Computed values

compound	symmetry	method	cell volume per atom [Å3/atom]
NaCd2GaF8	Cmmm	DFT (r2SCAN)	13.8
WV4Ti	F-43m	DFT (r2SCAN)	14.3
Rb2TeF8	Imm2	DFT (r2SCAN)	16.9
AuKSe3	C2/c	r2SCAN+rVV10	28.2
Ag2BeSiS4	I-4	DFT (r2SCAN)	19.1
K5UO5	C2/m	r2SCAN+U	19.1
C17H11N5O2	P-1	r2SCAN+rVV10	9.5
ZnCuPdMg	F-43m	DFT (r2SCAN)	14.2
GaSb4Te7	P-3m1	r2SCAN+rVV10	31.3
PtTe5	P2/m	r2SCAN+rVV10	29.1
Y4CeN5	I4/m	DFT (r2SCAN)	15.0
PbIrZrLi	F-43m	DFT (r2SCAN)	17.5